Simulation summary

At the r2SCAN+U, harmonic level, normal spinel zinc ferrite (remark: with Born charges and ε∞ in PBEsol+U) shows a highest zone-centre mode frequency (LO/TO splitting included) of 663 cm^-1.
At the RPBE level, TiAu2 intermetallic (I4/mmm) shows a ΔHf of -0.4 eV/atom.